Calculated properties

polar orthorhombic (Pca21) ZrO2 with La on 6.25% of the cation sites and compensating vacancies on 1.56% of the O sites, stress-free, one quasi-random Zr30La2O63 cell by DFT-LDA (remark: not checked against measurements) → calculated E_gap (counting any defect levels) 3.37 eV
rutile TiO2 with 1 Be for Ti and 2 interstitial H in 16 formula units, lowest arrangement found, stress-free, space group P1, the ideal rutile cell's axes a ≤ b by PBEsol on r2SCAN+rVV10 geometries (remark: not checked against measurements; the rutile cell is partly reconstructed; the rutile cell can't hold a distortion that may lower it) → average titanium Born charge along a 5.82 e, average Born effective charge of Ti along the b axis 5.98 e, average Born effective charge of Ti along the c axis 7.11 e, average beryllium Born charge along a 2.44 e, average Born effective charge of Be along the b axis 1.82 e, average Born effective charge of Be along the c axis 2.21 e
a-InGaZnO4 at a low density of 4.75 g/cm³, In atom (neighbours O at 2.13, 2.14, 2.14, 2.23 and 2.29 Å; H at 1.90 Å; nearest metal Zn at 2.99 Å; 1.9 Å from the defect) at interstitial H (charge -1; as H on metal; nearest metals In at 1.9 Å, In at 1.9 Å, Ga at 3.2 Å, Ga at 3.2 Å and Zn at 3.3 Å) by r2SCAN ΔSCF (remark: not checked against measurements; a learned potential made the glass; usually not the lowest form at this charge; includes a lasting rearrangement of the glass; without the cell's charged background, about 0.2 eV higher per unit of positive charge) → ΔBE(In 3d) relative to the In mean in the defect-free film -0.28 eV
gas-phase dissociative electron attachment e⁻ + nPrOH → CH3CH2CH2O⁻ + H, parent molecule: 1-propanol by ωB97M-V//ωB97X-D3(BJ) (remark: not checked against measurements) → thermochemical reaction threshold ΔE(0 K) 2.70 eV
(0001) face of beta-Si3N4 bearing 6.0 NH2 and 6.0 NH species per square nanometre, surface N atom (bonded to 2 H and Si, and to Hf of the adsorbate; 0.1 Å above the adsorbate-free surface's top heavy atom; one of 3 alike) beside the adsorbed product of the step N-HfCl2(NH2)* + NH3 → N-HfCl(NH2)2* + HCl (earlier: HfCl4 binds at N-H and loses Cl as HCl, then NH3 replaces the grafted group's Cl with NH2, releasing HCl), coverage = 0.67/nm2 by r2SCAN on r2SCAN+rVV10 geometries (remark: the product may have lower forms) → ground-state q_Bader(N) -1.65 e, N Bader charge (core-hole state, incl. hole charge) -1.45 e, spread of the N 1s initial-state shifts across like atoms (highest minus lowest) 0.32 eV
a-InGaZnO (In:Ga:Zn = 1:1:4), Zn atom (bonded to 5 O; 3.11 Å from the defect) at an O vacancy (charge +2; the missing O was bonded to 1 Ga and 3 Zn; nearest metals Zn at 2.2 Å, Zn at 2.4 Å, Ga at 2.4 Å, Zn at 2.6 Å and Ga at 3.1 Å) by LAK on r2SCAN geometries (remark: such values missed their lab check; a learned potential made the glass) → nuclear quadrupole coupling constant C_Q of ⁶⁷Zn -6.7 MHz
clean RuAl(110), F atom (in CF; bonded to C) of reacted CF3 (split into CF (on Ru) and 2 × F (on Al and Ru)), coverage = 1.00/nm2 by r2SCAN ΔSCF on r2SCAN+rVV10 geometries (remark: not checked against measurements; other products may be lower) → F 1s core-level shift (CLS) from F bound to H in gas-phase HF after conversion to the vacuum scale by adding the adsorbate-free surface's work function -1.81 eV, initial-state contribution to the F 1s core-level shift relative to F bonded to H in gas-phase HF, with the work function of the adsorbate-free surface added 3.13 eV, final-state contribution to the F 1s core-level shift relative to F bonded to H in gas-phase HF, with the work function of the adsorbate-free surface added -4.94 eV
gas-phase reaction Hf(SiH3)(NMe2)3 → Hf(SiH3)(NMe2)2 + NMe2 by r2SCAN-D4//PBE0-D3(BJ) (remark: not checked against measurements) → bond dissociation enthalpy at 298 K 395.2 kJ/mol
amorphous Ga-Zn oxide (Ga:Zn = 1:1), Zn atom (neighbours O at 1.94 and 2.05 Å; H at 1.63 Å; nearest metal Ga at 2.54 Å; 1.63 Å from the defect) at an O vacancy holding one H (charge 0; as H on metal; the missing O was bonded to 1 Ga and 3 Zn; nearest metals Zn at 1.7 Å, Zn at 2.0 Å, Ga at 2.2 Å, Zn at 2.7 Å and Ga at 3.3 Å) by LAK on r2SCAN geometries (remark: not checked against measurements; a learned potential made the glass; the isotropic part lacks core polarization; this form is never the stable one in HSE06) → ⁶⁷Zn isotropic hf coupling 157 MHz, ⁶⁷Zn hyperfine principal value (smallest in magnitude) 143 MHz, intermediate-magnitude principal component of the zinc-67 hyperfine interaction 146 MHz, ⁶⁷Zn hyperfine principal value (largest in magnitude) 182 MHz
gas-phase dissociative ionization e⁻ + SiH3(CH2Ph) → SiH3⁺ + CH2Ph + 2 e⁻ by r2SCAN-D4//ωB97X-D3(BJ) (remark: not checked against measurements) → thermochemical reaction threshold ΔE(0 K) 11.18 eV
dissociative electron ionisation of an isolated TiCl4 molecule giving neutral TiCl3, Cl⁺ and 2 outgoing electrons by r2SCAN-D4//ωB97X-D3(BJ) (remark: not checked against measurements) → thermochemical reaction threshold ΔE(0 K) 17.18 eV
clean W(110), reaction Hf(OtBu)4 → Hf(OtBu)3* + OtBu* (Hf(OtBu)4 = tetrakis(tert-butoxo)hafnium) at a full inhibitor layer of butylphosphonic acid (bound by BuPO3H2 → PC4H10O3* + ½ H2; 5.4 per nm²), in-plane cell area 1.48 nm², pressure of the gas 10 Pa by transition-state theory on rev-vdW-DF2//r2SCAN+rVV10 (remark: not checked against measurements; a structure isn't fully relaxed; a surface atom is drawn up, over an unknown barrier; from a constrained structure, not a true saddle; the final products' energy is unknown; the top may be a constrained point on the way into the layer; with estimated vibrations) → base-10 logarithm of the per-site net rate in s⁻¹ at 150 °C, assuming no competing reactions -111.6, base-10 logarithm of the per-site net rate in s⁻¹ at 250 °C, assuming no competing reactions -91.7, base-10 logarithm of the per-site net rate in s⁻¹ at 350 °C, assuming no competing reactions -78.1
CH2CH adsorbed on Mo(111) by RPBE//rev-vdW-DF2 (remark: the same calculation in rev-vdW-DF2 missed its lab check) → energy of formation from CH4(g) and H2(g) 2.02 eV
H2Se on 2×1-reconstructed Si0.5Ge0.5(100) with both atoms of each dimer capped by one H, not dissociated, surface concentration 0.82E14 cm-2 by RPBE-D3//r2SCAN+rVV10 (remark: not checked against measurements; one random arrangement of the alloy) → E_slab+ads − E_slab − E_ads,free -0.24 eV
the gas-phase ion-pair formation e⁻ + RhCl(PF3)2 → Rh(PF3)2⁺ + Cl⁻ + e⁻ by r2SCAN-D4//ωB97X-D3(BJ) (remark: not checked against measurements) → thermochemical reaction threshold ΔE(0 K) 7.75 eV
gas-phase oxidative addition Ru(PhEt) + SiH4 → RuH(PhEt)(SiH3), PhEt: ethylbenzene by PBE0-D3(BJ) on a saddle from the learned potential OrbMol-v2 (remark: not checked against measurements; DFT didn't confirm this saddle) → electronic energy of the singlet transition state relative to the separated reactants 39.8 kJ/mol
bixbyite In2O3 (Ia-3), N in an interstitial position, charge +2, C1 symmetry, local vibrational mode: the highest of 3 by r²SCAN (remark: its lab check passed, but had no case like this) → harmonic wavenumber shift Δν for ¹⁵N-for-¹⁴N substitution at the defect's nitrogen atom -24.0 1/cm
dried a-SiO2 substrate with strained Si exposed at the surface and free OH at 1.4 groups/nm², reaction [C6H5N]H* + HfCl4 → [C6H5N]HfCl3* + HCl at a full inhibitor layer of aniline (bound by aniline → C6H6N* + H*; 1.4 per nm²), in-plane cell area 1.45 nm², pressure of the gas 10 Pa by transition-state theory on HSE06-D3(BJ)//r2SCAN+rVV10 (remark: not checked against measurements; from a constrained structure, not a true saddle; one patch of a glass that a learned potential made; the slab has a lower form; with estimated vibrations) → log10 of the rate constant from the adsorbed state in s⁻¹ at 250 °C -2.5
single missing O atom in a stack of amorphous HfO2 between two TiN(001) electrodes with 5.2 further O atoms per nm², site in the amorphous HfO2 film with 4 Hf bonds, 9.7 Å from the electrode's outermost plane at interface 1, 8.6×10¹³ cm⁻² by LAK (remark: one site in one model; only metastable here) → defect charge state in electronic equilibrium with the electrode 2 e, number of electrons transferred from the defect to the electrode (Bader) 0.67
the gas-phase ligand exchange TaBr5 + SiCl4 → TaBr4Cl + SiBrCl3 by transition-state theory with Eckart tunneling on PW6B95-D3(BJ)//ωB97X-D3(BJ) (remark: not checked against measurements) → log10 k_HPL at 100 °C (k in cm³/molecule/s) -27.0, log10 k_HPL at 200 °C (k in cm³/molecule/s) -24.5, log10 k_HPL at 300 °C (k in cm³/molecule/s) -22.9, log10 k_HPL at 400 °C (k in cm³/molecule/s) -21.7
amorphous TiO2 with 4.1 OH/nm², reaction C6H6N* + H2O → aniline + OH* at a full inhibitor layer of aniline (bound by aniline + OH* → C6H6N* + H2O; 2.7 per nm²), in-plane cell area 1.46 nm², pressure of the gas 10 Pa by transition-state theory on r2SCAN+rVV10 (remark: this method missed its lab check on layers' densities and losses; a lower path may exist; one patch of a glass that a learned potential made) → base-10 logarithm of the per-site net rate in s⁻¹ at 150 °C, assuming no competing reactions 3.5, base-10 logarithm of the per-site net rate in s⁻¹ at 250 °C, assuming no competing reactions 3.0, base-10 logarithm of the per-site net rate in s⁻¹ at 350 °C, assuming no competing reactions 2.7, base-10 logarithm of the per-site net rate in s⁻¹ at 450 °C, assuming no competing reactions 2.5
N on O's site in amorphous In-Ga oxide (In:Ga = 1:1), at an O site originally bonded to Ga at 1.83 Å, In at 2.11 Å, In at 2.16 Å, Fermi level at the conduction band minimum, against ½N2 and ½O2 by HSE06 (relaxed in HSE06) (remark: a learned potential made the glass; not checked against measurements, and a related check on crystals missed; one site in one model) → energy of formation for charge state +1 5.46 eV, energy of formation for charge state 0 4.58 eV, energy of formation for charge state -1 3.81 eV
interstitial O in amorphous Ga-Zn oxide (Ga:Zn = 5:1), at a site where it rests at charge 0 as a peroxide ion, with O bonded to Ga at 1.93 Å, Ga at 1.95 Å, and O bonded to Ga at 2.02 Å, Ga at 2.04 Å, Fermi level at the conduction band minimum, against ½O2 by DD-PBE0 (remark: a learned potential made the glass; not checked against measurements, and a related check on crystals missed; a single hole may be bound too weakly; one site in one model; includes a lasting rearrangement of the glass) → energy of formation for charge state -1 -1.15 eV
gas-phase dissociation SiF3(acac) → SiF2(acac) + F, acac: acetylacetonato by B2GP-PLYP-D3(BJ)//ωB97X-D3(BJ) (remark: not checked against measurements) → bond cleavage energy at 0 K 5.06 eV